Relaxed structures from a DFT study of interstitial Ag at the Te core of the 30° Shockley partial in CdTe (F-43m)

They can include metastable forms and reference structures, such as a clean host or a free molecule. Learned potentials proposed many of the starting structures, and made any amorphous part.

The defect in the dipole's cell (AgCd288Te288, charge +1), relaxed in r2SCAN:
577
Lattice="24.8616 -22.7179 1.0841 23.4425 22.7179 -1.3517 0 0 18.5481" pbc="T T T"
Te 14.405 10.845 -0.652
Cd 33.181 11.861 -0.673
Te 30.521 10.884 -0.556
Te 19.833 7.082 -0.474
Te 27.892 7.086 -0.452
Cd 30.547 8.057 -0.53
Te 22.485 10.857 -0.484
Cd 17.091 11.775 -0.543
Cd 25.161 11.806 -0.488
Te 17.12 14.635 -0.546
Te 25.17 14.645 -0.466
Cd 19.813 15.564 -0.471
Cd 27.846 15.609 -0.51
Cd 27.965 4.255 -0.353
Cd 22.511 8.015 -0.439
Te 19.875 18.415 -0.393
Te 27.884 18.444 -0.428
Cd 22.569 19.379 -0.377
Te 30.878 -0.511 -0.126
Cd 25.519 0.468 -0.135
Cd 33.487 0.517 -0.127
Cd 17.59 0.48 -0.047
Te 28.425 -4.267 0.071
Te 20.357 -4.248 0.117
Cd 31.103 -3.351 0.113
Cd 23.021 -3.307 0.058
Te 33.913 -8.038 0.246
Te 36.617 -4.207 0.208
Cd 36.596 -7.092 0.33
Cd 15.039 -3.325 0.281
Cd 12.415 -7.104 0.593
Cd 39.326 -3.38 0.607
Te 9.736 -8.039 0.721
Te 12.397 -4.293 0.673
Te 47.589 -0.495 0.846
Cd 7.114 -3.29 0.852
Te 39.59 -0.502 0.904
Cd 44.942 0.473 0.91
Te 7.242 -0.454 0.975
Cd 4.598 0.506 1.075
Te 4.882 3.334 1.329
Cd 39.956 4.378 1.317
Cd 7.599 4.262 1.353
Te 39.934 7.18 1.393
Te 7.659 7.11 1.456
Cd 37.231 0.76 1.563
Te 37.255 3.515 1.635
Cd 10.365 8.007 1.592
Cd 34.542 8.127 1.624
Te 34.537 10.938 1.635
Te 13.143 3.236 1.667
Cd 13.069 11.803 1.658
Cd 15.816 4.204 1.823
Te 15.774 7.062 1.756
Te 31.905 7.114 1.785
Cd 18.457 7.996 1.836
Te 18.447 10.849 1.782
Te 26.508 10.867 1.829
Cd 21.13 11.785 1.832
Cd 29.176 11.829 1.768
Te 21.152 14.632 1.847
Te 29.179 14.66 1.799
Cd 31.94 4.294 1.871
Te 23.87 7.085 1.886
Cd 26.538 8.032 1.865
Cd 23.834 15.585 1.856
Te 23.886 18.427 1.936
Cd 26.567 19.404 1.9
Te 21.287 3.308 1.958
Te 29.316 3.291 1.972
Cd 23.952 4.248 1.983
Cd 13.605 0.422 2.115
Te 26.876 -0.492 2.193
Te 34.87 -0.501 2.204
Cd 21.548 0.483 2.195
Cd 29.525 0.466 2.177
Te 18.907 -0.475 2.278
Cd 24.406 -18.442 2.44
Te 24.383 -4.255 2.38
Te 32.495 -4.268 2.447
Cd 19.019 -3.304 2.443
Cd 27.054 -3.326 2.377
Te 21.72 -19.417 2.511
Te 24.477 -15.607 2.527
Cd 27.164 -14.659 2.505
Te 27.181 -11.816 2.527
Cd 29.869 -10.889 2.549
Te 21.786 -8.026 2.533
Te 29.854 -8.04 2.501
Cd 24.46 -7.09 2.484
Cd 35.183 -3.371 2.491
Cd 19.18 -14.615 2.615
Te 35.244 -11.85 2.641
Cd 21.829 -10.855 2.563
Cd 32.54 -7.13 2.559
Te 16.375 -4.278 2.595
Te 19.151 -11.796 2.653
Te 37.943 -8.043 2.665
Cd 16.429 -7.094 2.661
Cd 13.778 -10.86 2.832
Te 13.763 -8.047 2.888
Cd 40.64 -7.148 2.855
Te 40.693 -4.282 2.925
Cd 43.407 -3.361 3.011
Cd 11.109 -3.28 3.026
Cd 8.406 -7.087 3.05
Te 8.437 -4.265 3.138
Te 43.589 -0.512 3.216
Cd 40.978 0.519 3.228
Te 11.173 -0.474 3.297
Cd 8.566 0.557 3.287
Te 3.266 -0.473 3.383
Cd 0.616 0.485 3.442
Te 41.187 3.321 3.621
Te 8.956 3.355 3.681
Cd 38.596 8.105 3.728
Cd 11.717 4.207 3.917
Te 11.704 7.065 3.926
Te 35.908 7.209 3.931
Cd 35.859 4.414 3.968
Te 14.407 10.84 3.988
Cd 33.182 11.863 3.963
Cd 14.403 7.97 4.07
Cd 30.548 8.058 4.107
Te 30.522 10.883 4.081
Cd 17.091 11.773 4.097
Cd 25.156 11.804 4.148
Te 17.119 14.632 4.092
Cd 27.843 15.61 4.123
Te 17.23 3.294 4.175
Te 33.289 3.318 4.197
Te 19.824 7.078 4.166
Te 27.893 7.087 4.185
Cd 22.502 8.013 4.199
Te 22.479 10.855 4.154
Te 25.168 14.643 4.17
Cd 19.811 15.562 4.166
Te 19.869 18.412 4.245
Te 27.886 18.443 4.203
Te 25.316 3.298 4.312
Cd 19.903 4.235 4.263
Cd 27.967 4.257 4.284
Cd 22.562 19.376 4.26
Te 14.921 -0.494 4.543
Te 22.893 -0.481 4.518
Te 30.876 -0.511 4.512
Cd 25.542 0.471 4.508
Cd 33.486 0.514 4.511
Cd 17.547 0.49 4.589
Cd 28.413 -18.442 4.738
Te 28.422 -4.266 4.707
Cd 23.033 -3.312 4.697
Te 25.716 -19.401 4.755
Cd 20.432 -18.431 4.836
Te 28.494 -15.6 4.822
Cd 23.157 -14.647 4.85
Cd 25.838 -10.874 4.844
Te 25.809 -8.034 4.806
Cd 28.489 -7.111 4.813
Te 20.374 -4.259 4.758
Te 36.617 -4.208 4.845
Cd 31.1 -3.35 4.75
Te 20.475 -15.603 4.926
Cd 31.193 -14.674 4.866
Te 23.157 -11.813 4.88
Te 31.216 -11.822 4.874
Te 33.914 -8.045 4.889
Cd 20.442 -7.086 4.856
Cd 15.03 -3.287 4.914
Cd 17.81 -10.862 4.981
Cd 33.912 -10.912 4.963
Te 17.779 -8.044 4.968
Cd 36.595 -7.092 4.968
Te 15.133 -11.801 5.131
Cd 12.417 -7.107 5.221
Cd 39.326 -3.38 5.245
Te 12.404 -4.298 5.307
Te 9.737 -8.038 5.357
Cd 7.123 -3.294 5.466
Te 39.592 -0.501 5.542
Te 47.574 -0.497 5.48
Cd 44.931 0.475 5.546
Te 7.234 -0.459 5.585
Cd 4.597 0.506 5.712
Cd 12.478 0.315 5.805
Te 4.884 3.333 5.969
Cd 7.608 4.25 6.016
Cd 39.956 4.377 5.957
Te 39.934 7.179 6.038
Te 7.664 7.1 6.105
Cd 37.233 0.758 6.21
Te 13.04 3.164 6.212
Te 37.255 3.513 6.275
Cd 10.381 7.967 6.269
Cd 34.541 8.12 6.259
Te 34.536 10.93 6.269
Cd 13.063 11.797 6.294
Te 15.741 6.977 6.392
Te 31.903 7.11 6.422
Te 18.431 10.816 6.418
Cd 29.17 11.821 6.403
Te 29.169 14.65 6.433
Cd 15.751 4.086 6.464
Cd 31.939 4.29 6.508
Te 23.866 7.079 6.521
Cd 18.413 7.955 6.474
Cd 26.534 8.026 6.502
Te 26.502 10.861 6.465
Cd 21.112 11.766 6.47
Te 21.142 14.617 6.483
Cd 23.824 15.576 6.49
Cd 26.561 19.395 6.527
Te 21.283 3.302 6.595
Te 29.315 3.289 6.61
Cd 23.948 4.243 6.619
Te 23.879 18.419 6.57
Te 26.879 -0.493 6.841
Te 34.87 -0.503 6.842
Cd 21.538 0.475 6.819
Cd 29.527 0.464 6.819
Te 18.9 -0.482 6.888
Te 24.385 -4.257 7.025
Cd 27.055 -3.328 7.018
Te 21.716 -19.416 7.148
Cd 24.401 -18.441 7.078
Cd 27.161 -14.657 7.142
Te 29.852 -8.04 7.138
Cd 24.459 -7.092 7.124
Te 32.494 -4.268 7.084
Cd 35.182 -3.372 7.128
Cd 19.005 -3.31 7.062
Te 24.474 -15.605 7.163
Te 27.179 -11.815 7.164
Cd 21.828 -10.855 7.203
Cd 29.866 -10.89 7.188
Te 21.786 -8.026 7.178
Cd 32.538 -7.129 7.196
Te 16.367 -4.281 7.222
Cd 19.18 -14.618 7.255
Te 35.247 -11.879 7.29
Te 19.151 -11.799 7.296
Te 37.94 -8.049 7.302
Cd 16.429 -7.09 7.284
Cd 13.781 -10.882 7.461
Te 13.772 -8.072 7.505
Cd 40.637 -7.151 7.492
Te 40.691 -4.284 7.563
Cd 43.405 -3.363 7.65
Cd 11.066 -3.251 7.61
Cd 8.396 -7.097 7.684
Te 8.411 -4.279 7.771
Te 43.591 -0.514 7.858
Cd 8.631 0.418 7.9
Cd 40.981 0.517 7.868
Te 3.242 -0.48 8.005
Te 11.217 -0.523 8.108
Cd 0.597 0.487 8.074
Te 8.934 3.264 8.329
Te 41.187 3.319 8.261
Cd 38.594 8.115 8.37
Cd 11.695 4.037 8.54
Cd 35.86 4.416 8.606
Te 11.715 6.944 8.577
Te 35.907 7.211 8.569
Te 14.4 10.818 8.618
Cd 33.175 11.847 8.596
Cd 14.383 7.946 8.688
Cd 30.544 8.048 8.743
Te 30.515 10.874 8.716
Cd 17.083 11.76 8.729
Te 17.115 14.622 8.727
Te 17.205 3.233 8.808
Te 33.29 3.318 8.835
Te 19.813 7.059 8.796
Te 27.888 7.08 8.821
Cd 22.49 7.999 8.831
Te 22.472 10.843 8.789
Cd 25.148 11.795 8.783
Te 25.158 14.634 8.805
Cd 19.807 15.557 8.801
Cd 27.833 15.599 8.754
Te 27.868 18.433 8.837
Te 25.309 3.293 8.949
Cd 19.861 4.211 8.886
Cd 27.961 4.25 8.921
Te 19.87 18.408 8.881
Cd 22.563 19.375 8.896
Te 14.87 -0.559 8.955
Cd 25.521 0.465 9.147
Te 22.868 -0.481 9.159
Te 30.88 -0.512 9.152
Cd 17.457 0.379 9.198
Cd 33.489 0.514 9.15
Te 28.424 -4.268 9.346
Cd 23.021 -3.312 9.335
Te 25.714 -19.402 9.391
Cd 28.411 -18.442 9.372
Te 25.81 -8.036 9.445
Te 20.359 -4.251 9.395
Cd 31.102 -3.352 9.389
Cd 20.431 -18.432 9.476
Te 28.49 -15.601 9.46
Cd 31.189 -14.676 9.504
Cd 23.157 -14.648 9.489
Te 23.157 -11.815 9.518
Te 31.215 -11.824 9.511
Cd 25.838 -10.875 9.483
Te 33.912 -8.047 9.525
Cd 20.434 -7.078 9.497
Cd 28.49 -7.112 9.451
Te 36.616 -4.21 9.482
Te 20.475 -15.605 9.566
Cd 17.805 -10.858 9.619
Cd 33.911 -10.913 9.596
Te 17.769 -8.039 9.603
Cd 36.594 -7.095 9.605
Cd 15.058 -3.257 9.573
Te 15.126 -11.791 9.78
Cd 12.423 -7.156 9.835
Te 12.432 -4.359 9.857
Cd 39.324 -3.382 9.883
Te 9.732 -8.056 9.987
Cd 7.098 -3.297 10.092
Te 47.584 -0.498 10.127
Te 7.17 -0.463 10.203
Te 39.591 -0.503 10.18
Cd 44.938 0.472 10.188
Cd 4.541 0.51 10.336
Te 4.879 3.33 10.608
Cd 7.608 4.24 10.634
Cd 39.956 4.378 10.595
Te 7.665 7.089 10.738
Te 39.933 7.18 10.676
Cd 37.234 0.76 10.848
Te 13.139 3.199 10.923
Te 37.255 3.514 10.913
Cd 10.385 7.953 10.871
Cd 34.54 8.123 10.897
Te 34.534 10.934 10.908
Cd 13.064 11.789 10.925
Te 15.767 7.045 11.027
Cd 29.164 11.809 11.04
Cd 15.811 4.187 11.083
Cd 31.939 4.291 11.146
Te 31.904 7.111 11.059
Cd 18.449 7.984 11.108
Cd 26.527 8.019 11.137
Te 18.441 10.838 11.055
Te 26.495 10.854 11.101
Cd 21.124 11.777 11.106
Te 21.147 14.625 11.12
Te 29.154 14.638 11.067
Cd 23.829 15.579 11.128
Te 21.266 3.3 11.224
Te 29.314 3.289 11.246
Te 23.859 7.073 11.155
Te 23.882 18.422 11.209
Cd 26.563 19.397 11.166
Cd 13.68 0.386 11.253
Cd 23.934 4.236 11.253
Te 18.859 -0.486 11.527
Te 26.876 -0.494 11.474
Te 34.871 -0.503 11.481
Cd 21.505 0.475 11.459
Cd 29.524 0.465 11.454
Cd 24.402 -18.442 11.716
Te 24.382 -4.257 11.659
Te 32.495 -4.27 11.722
Cd 19.019 -3.309 11.719
Cd 27.053 -3.328 11.653
Te 21.717 -19.418 11.786
Te 24.474 -15.607 11.802
Cd 27.161 -14.659 11.781
Te 27.179 -11.817 11.802
Cd 21.826 -10.855 11.839
Cd 29.866 -10.89 11.825
Te 21.784 -8.026 11.812
Te 29.852 -8.041 11.776
Cd 24.459 -7.092 11.76
Cd 32.539 -7.131 11.833
Cd 35.183 -3.372 11.765
Cd 19.179 -14.615 11.892
Te 35.249 -11.893 11.917
Te 19.148 -11.797 11.932
Te 37.94 -8.056 11.936
Cd 16.422 -7.113 11.928
Te 16.376 -4.297 11.859
Cd 13.774 -10.864 12.112
Cd 40.637 -7.155 12.127
Te 11.058 -0.602 12.058
Te 13.752 -8.049 12.166
Te 40.692 -4.287 12.199
Cd 11.074 -3.459 12.153
Cd 8.382 -7.13 12.31
Cd 43.406 -3.365 12.286
Te 8.383 -4.306 12.393
Te 43.591 -0.516 12.496
Cd 8.47 0.543 12.508
Cd 40.981 0.517 12.505
Te 3.262 -0.479 12.667
Cd 0.612 0.483 12.724
Te 41.187 3.32 12.897
Te 8.983 3.308 12.962
Cd 38.593 8.117 13.007
Cd 11.769 4.118 13.217
Cd 35.859 4.418 13.244
Te 11.716 6.996 13.213
Te 35.907 7.214 13.207
Cd 33.182 11.861 13.235
Cd 14.396 7.965 13.336
Te 14.404 10.836 13.258
Te 19.823 7.07 13.437
Cd 30.546 8.055 13.38
Te 22.478 10.85 13.427
Te 30.521 10.882 13.354
Cd 17.089 11.77 13.368
Cd 25.154 11.8 13.422
Te 17.118 14.631 13.365
Te 25.165 14.64 13.443
Cd 19.811 15.56 13.44
Cd 27.84 15.604 13.395
Te 17.209 3.292 13.457
Te 33.29 3.319 13.472
Cd 19.889 4.223 13.533
Te 27.891 7.084 13.457
Cd 22.5 8.006 13.471
Te 19.872 18.412 13.519
Te 27.881 18.44 13.474
Cd 22.567 19.375 13.536
Te 25.308 3.296 13.581
Cd 27.961 4.253 13.556
Te 14.84 -0.51 13.779
Te 22.869 -0.481 13.782
Te 30.877 -0.51 13.788
Cd 17.501 0.481 13.828
Cd 25.523 0.468 13.778
Cd 33.487 0.515 13.787
Te 25.716 -19.403 14.029
Cd 28.411 -18.443 14.012
Te 20.367 -4.257 14.04
Te 28.423 -4.266 13.982
Cd 23.029 -3.311 13.973
Cd 31.101 -3.349 14.024
Cd 20.431 -18.432 14.112
Te 28.493 -15.602 14.098
Cd 31.193 -14.679 14.137
Cd 23.156 -14.647 14.125
Te 31.217 -11.827 14.145
Cd 25.837 -10.874 14.119
Te 25.809 -8.034 14.082
Cd 20.439 -7.085 14.133
Cd 28.488 -7.11 14.086
Te 36.617 -4.212 14.118
Te 20.474 -15.604 14.202
Te 23.156 -11.814 14.155
Cd 33.916 -10.922 14.225
Te 33.915 -8.054 14.158
Te 17.772 -8.039 14.247
Cd 36.595 -7.097 14.238
Cd 15.024 -3.319 14.152
Cd 17.808 -10.859 14.26
Te 15.127 -11.788 14.418
Cd 12.404 -7.089 14.487
Cd 39.325 -3.382 14.518
Te 9.73 -8.037 14.626
Te 12.358 -4.257 14.551
Cd 7.116 -3.31 14.733
Cd 11.781 -0.424 14.653
Te 39.59 -0.503 14.816
Te 47.583 -0.499 14.766
Cd 44.937 0.472 14.824
Te 7.269 -0.47 14.871
Cd 4.617 0.5 14.979
Te 4.897 3.327 15.238
Cd 39.956 4.379 15.231
Cd 7.62 4.242 15.279
Te 39.934 7.181 15.312
Te 7.669 7.093 15.373
Cd 37.233 0.761 15.484
Te 37.256 3.516 15.549
Cd 10.385 7.967 15.526
Cd 34.541 8.13 15.534
Te 34.536 10.942 15.545
Te 13.124 3.209 15.58
Cd 13.064 11.8 15.564
Cd 15.786 4.193 15.748
Te 15.772 7.055 15.671
Te 31.905 7.116 15.696
Cd 18.453 7.993 15.748
Te 18.446 10.847 15.693
Te 26.502 10.86 15.739
Cd 21.129 11.783 15.744
Cd 29.17 11.817 15.678
Te 29.163 14.647 15.708
Cd 31.939 4.295 15.782
Te 23.868 7.079 15.793
Cd 26.536 8.025 15.775
Te 21.152 14.631 15.758
Cd 23.835 15.584 15.767
Te 23.892 18.426 15.847
Cd 26.575 19.401 15.808
Te 21.281 3.304 15.866
Te 29.314 3.292 15.882
Cd 23.948 4.242 15.891
Te 18.863 -0.473 16.141
Te 26.874 -0.492 16.108
Te 34.871 -0.502 16.116
Cd 21.515 0.476 16.081
Cd 29.522 0.467 16.091
Ag 13.918 0.597 16.193
Te 24.384 -4.255 16.298
Cd 19.003 -3.302 16.343
Cd 27.055 -3.326 16.291
Te 21.717 -19.418 16.422
Cd 24.402 -18.443 16.352
Te 24.474 -15.607 16.437
Cd 27.16 -14.656 16.416
Te 27.179 -11.815 16.437
Te 29.853 -8.039 16.41
Cd 24.46 -7.09 16.398
Te 32.495 -4.267 16.355
Cd 35.184 -3.371 16.401
Cd 19.18 -14.615 16.53
Cd 21.829 -10.855 16.478
Cd 29.866 -10.888 16.456
Te 21.786 -8.026 16.451
Cd 32.539 -7.129 16.463
Te 16.351 -4.268 16.48
Te 35.25 -11.881 16.556
Te 19.151 -11.797 16.571
Te 37.941 -8.047 16.574
Cd 16.421 -7.088 16.56
Cd 13.772 -10.843 16.74
Te 13.749 -8.025 16.792
Cd 40.639 -7.15 16.765
Te 40.693 -4.283 16.836
Cd 43.407 -3.363 16.923
Cd 11.034 -3.337 16.943
Cd 8.39 -7.118 16.961
Te 8.378 -4.294 17.053
Te 43.591 -0.514 17.132
Cd 40.981 0.516 17.14
Cd 8.602 0.481 17.209
Te 3.281 -0.475 17.29
Te 11.216 -0.54 17.309
Cd 0.627 0.483 17.351
Te 41.189 3.319 17.532
Te 8.968 3.301 17.604
Cd 38.593 8.124 17.639
Te 35.908 7.217 17.842
Cd 11.734 4.114 17.85
Cd 35.859 4.422 17.879
Te 11.715 7.002 17.859
Cd 14.392 7.977 17.973
Te 17.234 3.291 18.09
Te 33.29 3.321 18.107
Te 25.312 3.298 18.221
Cd 19.901 4.239 18.171
Te 22.863 -0.476 18.417
Te 14.992 -0.534 18.453
Cd 28.416 -18.445 18.641
Te 25.72 -19.403 18.663
Cd 20.433 -18.433 18.749
Te 28.492 -15.603 18.729
Te 25.813 -8.035 18.718
Cd 28.492 -7.111 18.724
Te 20.477 -15.605 18.838
Cd 31.187 -14.669 18.766
Cd 23.158 -14.649 18.762
Te 23.16 -11.815 18.791
Te 31.215 -11.819 18.779
Cd 25.84 -10.874 18.757
Cd 20.434 -7.077 18.767
Cd 33.909 -10.902 18.857
Cd 17.806 -10.85 18.892
Te 17.766 -8.028 18.877
Te 15.125 -11.78 19.044
